Formula & Space group & Case & Functional & Remark & Result \\
\hline
Sc4GeSe3 & I4/mmm & - & r2SCAN+rVV10 & - & bulk elastic modulus 88 GPa \\
CoAl & Imma & - & DFT-r2SCAN & - & charge-current spin polarization Pj (majority spin positive) 62 %; minimum plasma energy ħω_p over all directions 4.78 eV; ħω_p (largest principal component) 6.30 eV; resistivity × mean free path (ρλ) 12.7 10⁻¹⁶ Ω m²; minimum ρλ over the transport axes 10.5 10⁻¹⁶ Ω m²; ρ0λ along the worst transport axis 19.9 10⁻¹⁶ Ω m² \\
K2 Mg5 O30 Sb6 Sr2 Te1 Ti2 & R3, no. 146 & - & r2SCAN+rVV10 & - & calculated VBM–CBM gap 3.05 eV \\
V2Ni7 & C2/m & - & DFT-r2SCAN & - & volume per atom 10.8 Å3/atom \\
K1 Mo1 Pb12 S14 & P1, no. 1 & - & r2SCAN+rVV10 & the magnetic order is undecided & energy of the lowest non-ferromagnetic order relative to the ferromagnetic state 1 meV per magnetic atom \\
B4 Nb2 Pt9 & P4/mmm, no. 123 & - & r2SCAN+rVV10 & - & net magnetic moment μ 0.00 Bohr magnetons per atom \\
F2 Hf6 O11 & P-1, no. 2 & - & DFT-r2SCAN & - & enthalpy of formation -3.80 eV per atom \\
Be4 S5 Se1 Zn2 & Cm, no. 8 & - & r2SCAN+rVV10 & - & formation energy ΔEcp relative to the most competing phases 37 meV per atom \\
Hf1 Na2 Te3(131) & C2/m, no. 12 & slab: large & the study of adsorption in HSE06 (starting from r2SCAN+rVV10's structures) & - & energy of adsorption of CO from the Heyd–Scuseria–Ernzerhof (HSE06) functional -0.70 eV \\
Ga1 Ni3 Sn2 & P6/mmm, no. 191 & - & DFT-r2SCAN & - & volume per atom 16.1 Å3/atom \\
Cs5 Sc2 Te4 & P-3m1, no. 164 & - & r2SCAN+rVV10 & the magnetic order is undecided & net magnetic moment μ 0.17 Bohr magnetons per atom \\
Co3 Ga1 Y2 & P6_3/mmc, no. 194 & - & DFT-r2SCAN & - & modulus of rigidity 45 GPa; Young's modulus 118 GPa \\
CaMgSnS4 & Pmc21 & (101) surface & r2SCAN+rVV10 & - & surface energy per unit area 0.83 J m⁻² \\
gallium(III) sulfide & Imm2, no. 44 & - & DFT-HSE06 & - & p-type Fermi surface complexity factor calculated with the HSE06 hybrid functional 2.3; HSE06 hole effective mass along the lightest direction 0.43 m_0; mh* in the heaviest direction (HSE06) 4.43 m_0; minimum same-k energy spacing between the topmost valence band and the next near the valence band maximum in HSE06 1.13 eV; assured hole Fermi surface complexity factor (HSE06) 2.3; assured valence-band density of states effective mass at the HSE06 level 1.84 m_0 \\
Cu1 Ir3 Sn4(010) & Pmn2_1, no. 31 & slab: large & BEEF-vdW, on RPBE's structures & - & adsorption energy ΔE_H calculated with the BEEF-vdW functional -0.21 eV; adsorption energy ΔE_S calculated with the BEEF-vdW functional -0.76 eV; ΔE_H* − ΔE_S* from BEEF-vdW 0.55 eV \\
Co5 Ga4 Sb2 & C2/m, no. 12 & - & DFT-r2SCAN & - & enthalpy of formation -0.08 eV per atom \\
ScAlW3O12 & P213 & - & DFT-PBEsol & - & calculated VBM–CBM gap 4.21 eV \\
Mg2GeSeBrCl3 & P3m1 & S on Cl's site & the study of a defect (r2SCAN+rVV10, against HSE06's band edges, with one trapped carrier's self-interaction removed) & - & mid-gap defect formation energy in the most favourable chemical-potential limit 0.19 eV \\
Be3 Hg4 Sn1 Te8(001) & P-4, no. 81 & - & r2SCAN+rVV10 & - & surface energy per unit area 0.20 J m⁻² \\
Pt4 Y3 & R-3, no. 148 & - & MS2 & - & net magnetic moment μ 0.00 Bohr magnetons per atom \\
Hf3Al3C & Fd-3m & - & DFT-r2SCAN & - & volume per atom 16.4 Å3/atom \\
pyrochlore lanthanum dititanate(331) & - & - & DFT-r2SCAN & - & surface energy per unit area 0.91 J m⁻² \\
O29 Re4 Ta4 V2 & C2, no. 5 & - & r2SCAN+rVV10 & - & theoretical density 6.50 g/cm^3; formation energy ΔEcp relative to the most competing phases 40 meV per atom; energy of cohesion 6.35 eV per atom \\
Li3Cu(C6H4O3N)4·4H2O & P1, no. 1 & - & r2SCAN+D4 & - & enthalpy of formation -0.52 eV per atom \\
Ca3 Mn8 O16 Sr1 & Pmn2_1, no. 31 & - & r2SCAN+U & - & calculated VBM–CBM gap 1.54 eV \\
F6 Li3 Tl1 & P2_1/c, no. 14 & - & r2SCAN+rVV10, averaged at 300 K & - & ⟨mh*⟩ 5.04 m_0 \\
Al1 O3 Ti6 & P6_3/mmc, no. 194 & - & DFT-r2SCAN & - & enthalpy of formation -1.83 eV per atom \\
B6 Si1 Ti4 & Cmmm, no. 65 & - & DFT-r2SCAN & - & bulk elastic modulus 232 GPa \\
Ga1 La1 N3 Y1 & C2/c, no. 15 & - & r2SCAN+rVV10 & - & calculated minimum direct band gap 2.33 eV \\
B18 Ba5 & P4/mmm, no. 123 & - & r2SCAN+rVV10 & - & volume per atom 14.7 Å3/atom \\
Ag5 Fe4 Ga3 Se12 & I-4, no. 82 & - & DFT-r2SCAN & - & bulk elastic modulus 59 GPa \\
B20 CoGe & P213 & (210) surface & DFT-r2SCAN & - & surface energy per unit area 1.23 J m⁻² \\